Calculated properties

Crystal & Symmetry & System & Method & Remark & Conduction band minimum below the vacuum level [eV] & lab value \\
\hline
Na₂H₆PtO₆ & No. 147 & 2D sheet, 2L & rVV10 & - & 2.26 & - \\
TlI₃ & No. 62 & (010) face, 15.5 Å thick film & r2SCAN & - & 4.52 & - \\
ZrSnSSe₃ & No. 31 & 2D sheet, 2L & HSE06+D3(BJ) & doubtful: this k-mesh is coarse for a metal & 5.97 & - \\
TeS₂ & No. 5 & 2D sheet, 2L & sX-LDA & - & 4.08 & - \\
CuGePS & No. 160 & (112̄0) face, 3.7 Å thick film & PBEsol & - & 4.24 & - \\
Cr₄SnS₈ & No. 216 & (001) face, 10.0 Å thick film & HSE06 & - & 5.33 & - \\
Mg₂CdHgTe₄ & No. 156 & (112̄0) face, 9.2 Å thick film & PBEsol & - & 3.82 & - \\
Ag₂PbBr₄ & No. 12 & (010) face, 11.2 Å thick film & vdW-DF2 & - & 4.32 & - \\
ordered Sb₂S₀.₅Te₂.₅ & - & 2D sheet & r2SCAN & doubtful & 4.20 & - \\
K₂PtSb₂ & No. 63 & (010) face, 14.5 Å thick film & HSE06 & - & 1.82 & - \\
Al2O3 & C2/c & (010) surface, 5.7 Å film & PBEsol & - & 3.70 & Al2O3 (amorphous): electron affinity 3 eV \\
InSb2S4F & - & Mg substituting for Sb (5-fold site) in a sheet, 1 in 8 & EV93 & doubtful & 5.28 & - \\